{"formula": "orthorhombic La3Ni3Al", "sg": "Cmcm", "xc": "r2SCAN", "mean Bader basin volume (La) [Å³]": 24.1, "mean Bader basin volume (Ni) [Å³]": 20.9, "mean Bader basin volume (Al) [Å³]": 15.4}
{"formula": "triclinic V4OF11", "sg": "P1", "xc": "r²SCAN+U", "mean Bader basin volume (V) [Å³]": 7.6, "mean Bader basin volume (O) [Å³]": 14.7, "mean Bader basin volume (F) [Å³]": 14.1}
{"formula": "monoclinic BaPdZrTe3", "sg": "P21/m", "xc": "r²SCAN+rVV10", "mean Bader basin volume (Ba) [Å³]": 27.6, "mean Bader basin volume (Pd) [Å³]": 21.4, "mean Bader basin volume (Zr) [Å³]": 15.0, "mean Bader basin volume (Te) [Å³]": 37.2}
{"formula": "rhombohedral Ga2O3", "sg": "R3m", "xc": "r2SCAN", "mean Bader basin volume (Ga) [Å³]": 7.6, "mean Bader basin volume (O) [Å³]": 11.9}
{"formula": "monoclinic CsKTiSe3", "sg": "C2/m", "xc": "r²SCAN+rVV10", "mean Bader basin volume (Cs) [Å³]": 39.5, "mean Bader basin volume (K) [Å³]": 22.9, "mean Bader basin volume (Ti) [Å³]": 11.2, "mean Bader basin volume (Se) [Å³]": 44.2}
{"formula": "tetragonal La2CoAgC", "sg": "P4/mmm", "xc": "r2SCAN", "mean Bader basin volume (La) [Å³]": 22.8, "mean Bader basin volume (Co) [Å³]": 18.3, "mean Bader basin volume (Ag) [Å³]": 29.0, "mean Bader basin volume (C) [Å³]": 14.0}
{"formula": "triclinic C5H14AsF3O2P2", "sg": "P-1", "xc": "r²SCAN+rVV10", "mean Bader basin volume (C) [Å³]": 12.7, "mean Bader basin volume (H) [Å³]": 6.0, "mean Bader basin volume (As) [Å³]": 13.6, "mean Bader basin volume (P) [Å³]": 4.9, "mean Bader basin volume (O) [Å³]": 17.1, "mean Bader basin volume (F) [Å³]": 16.2}
{"formula": "tetragonal RhPdBi", "sg": "P4/nmm", "xc": "r2SCAN", "mean Bader basin volume (Rh) [Å³]": 16.2, "mean Bader basin volume (Pd) [Å³]": 19.1, "mean Bader basin volume (Bi) [Å³]": 21.1}
{"formula": "tetragonal CsTl2ZnBr5", "sg": "I4/mcm", "xc": "r²SCAN+rVV10", "mean Bader basin volume (Cs) [Å³]": 36.4, "mean Bader basin volume (Tl) [Å³]": 30.6, "mean Bader basin volume (Zn) [Å³]": 13.5, "mean Bader basin volume (Br) [Å³]": 36.6}
{"formula": "rhombohedral ScInO", "sg": "R-3m", "xc": "r2SCAN", "mean Bader basin volume (Sc) [Å³]": 10.2, "mean Bader basin volume (In) [Å³]": 29.1, "mean Bader basin volume (O) [Å³]": 13.6}
{"formula": "kieserite-type ZnSeO4·H2O", "xc": "r2SCAN", "mean Bader basin volume (Zn) [Å³]": 8.8, "mean Bader basin volume (H) [Å³]": 1.7, "mean Bader basin volume (Se) [Å³]": 8.1, "mean Bader basin volume (O) [Å³]": 15.2}
{"formula": "orthorhombic Fe5Ge3O12", "sg": "Fdd2", "xc": "r²SCAN+U", "mean Bader basin volume (Fe) [Å³]": 9.0, "mean Bader basin volume (Ge) [Å³]": 7.8, "mean Bader basin volume (O) [Å³]": 13.0}
{"formula": "tetragonal Nb6FeRh", "sg": "I4/mmm", "xc": "r2SCAN", "mean Bader basin volume (Nb) [Å³]": 16.4, "mean Bader basin volume (Fe) [Å³]": 15.3, "mean Bader basin volume (Rh) [Å³]": 20.3}
{"formula": "orthorhombic Cu2P8Se3Br2", "sg": "Pbcm", "xc": "r²SCAN+rVV10", "mean Bader basin volume (Cu) [Å³]": 14.6, "mean Bader basin volume (P) [Å³]": 20.9, "mean Bader basin volume (Se) [Å³]": 30.6, "mean Bader basin volume (Br) [Å³]": 34.9}
{"formula": "rhombohedral Na2AgBiBr6", "sg": "R3", "xc": "r²SCAN+rVV10", "mean Bader basin volume (Na) [Å³]": 9.6, "mean Bader basin volume (Ag) [Å³]": 20.3, "mean Bader basin volume (Bi) [Å³]": 22.2, "mean Bader basin volume (Br) [Å³]": 38.9}
{"formula": "monoclinic Ti2PdSi2", "sg": "C2/m", "xc": "r2SCAN", "mean Bader basin volume (Ti) [Å³]": 11.0, "mean Bader basin volume (Pd) [Å³]": 18.8, "mean Bader basin volume (Si) [Å³]": 17.1}